DFT results

Hf2VS2Se4 (P-3m1, no. 164)
functional: rVV10
lowest optical phonon at the zone centre (negative if imaginary): 19.52 cm⁻¹

Mo3S4Se2 (Cm), +3% biaxial strain in the (001) plane
functional: GFN1-xTB (tight binding)
remark: doubtful: it relaxed to a cell whose proportions differ from the given one's by over 8%
hole mass (harmonic mean over directions): 1.154 m_e
energy relative to the unstrained cell: 7.375 meV/atom
mean in-plane stress, positive in tension: 1.973 GPa

YScNb3C4 (Cm), +2.4% biaxial strain in the (001) plane
functional: HSE06 hybrid DFT
density of states within about 0.2 eV of the Fermi level: 0.271 states/eV per atom
energy relative to the unstrained cell: 21.14 meV/atom
mean in-plane stress, positive in tension: 10.12 GPa

GaBPAs (R3m, no. 160), -1.2% biaxial strain in the (0001) plane
functional: evGW0@r²SCAN
computed smallest direct gap: 2.327 eV